Computed values

Crystal; Space group; Theory; Magnetic moment [μB per atom]
Na2ZnGeSe4; I-4; r2SCAN+rVV10; 0.0